Computed values

DFT (r2SCAN) gives the Σ25 (534)[11-2] symmetric tilt grain boundary in bcc W a shortest tungsten-tungsten distance of 2.52 angstrom.